Calculated properties

r2SCAN gives the (0 0 1) facet of karrooite (magnesium dititanate) (5.0 Å thick film) an ionization potential (IP) of 6.23 eV. PBEsol gives the (0001) facet of corundum-type indium(III) oxide (R-3c) (7.3 Å thick film) an ionization potential (IP) of 6.78 eV. As measured, In2O3 (Ia-3) has an ionisation energy of 8.15 eV. PBEsol predicts that the (010) surface of GeSiAs2O (Cc) (12.7 Å film) has an ionization potential (IP) of 5.21 eV. LAK gives the (1 0 0) facet of InGaS$_{2}$ (Pmn2$_{1}$) (3.8 Å thick film) an ionization potential (IP) of 5.89 eV. HSE06@PBE gives the (110) surface of SiO2 (C2221) (4.4 Å film) an ionization potential (IP) of 9.73 eV. In experiments on SiO2 (amorphous), the ionisation energy is 9.4 eV. PBEsol predicts that a (11-20) film of CdZnO$_{2}$ (roughly 8 angstroms thick, using the ordered phase's crystallographic axes, outermost cadmium atoms replaced by magnesium) has an ionization potential (IP) of 5.63 eV. r2SCAN+D3(BJ) gives a sheet of bismuth telluride (Bi$_{2}$Te$_{3}$) (R-3m) (layer count 3) an ionization potential (IP) of 5.02 eV. Measurements on Bi2Te3 (R-3m) find an ionisation energy of 5.3 eV (photoemission threshold). PBEsol predicts that the (11-20) surface of LuYO3 (P3m1) (3.6 Å film) has an ionization potential (IP) of 4.71 eV.